With r2SCAN+rVV10 on rev-vdW-DF2 geometries, we obtain for an ordered monolayer of the sulfonic acid C18H38O3S (R-SO3H → RSO3* + H*, R = octadecyl, H* on a surface anion) on unfunctionalized GaN(10-10) (3.04 molecules/nm², 1 per cell) (remark: not checked against measurements) a monolayer formation energy per molecule from the uncoated substrate and the vapor (negative values favorable) of -5.45 eV.
Calculations on an ordered monolayer of the phosphonic acid C11H25O3P (R-PO(OH)2 → RPO3H* + ½ H2, R = undecyl) on pristine (111) facet of Ir (3.93 molecules/nm², 1 per cell) with BEEF-vdW on rev-vdW-DF2 geometries (remark: not checked against measurements; a thicker slab probably binds a little more strongly) yield a monolayer formation energy per molecule from the uncoated substrate and the vapor (negative values favorable) of -1.46 eV.